Calculated properties

According to PBEsol, YPtSb (yttrium platinum antimonide) (space group F-43m) has a formation enthalpy of -1.24 eV atom⁻¹.

At the PET-OMat-S (machine-learned potential) level, Ga2AlAsSb2 (space group P3m1) shows a formation enthalpy of -0.19 eV atom⁻¹.